formula	system	theory	normal stress (at 0% strain) [GPa]	normal stress (at 3% strain) [GPa]	normal stress (at 6% strain) [GPa]	normal stress (at 9% strain) [GPa]	normal stress (at 12% strain) [GPa]	normal stress (at 15% strain) [GPa]
pristine fcc Cu	uniaxial extension normal to (771), 0 K, transverse dimensions held constant, no shearing, minimal periodic cell forbids slip, + = tension	RPBE	0.0	4.7	8.5	11.4	13.2	14.4